DFT results

DFT (PBEsol) predicts that the cadmium copper oxide CdCu₄O₅ (space group Cm, monoclinic) has an electronic DOS in a window of about ±0.2 eV centered on the Fermi energy of 0.929 states/eV per atom, a spin polarization near E_F of -2.14 % and a highest spin magnetic moment among all atomic sites of 0.227 μB. DFT (PBEsol) predicts that the yttrium scandium indium nitride Y₆ScInN₈ (space group C2/m, monoclinic) (remark: doubtful: it includes the strain energy of another functional's geometry) has a formation enthalpy of -1.67 eV/atom.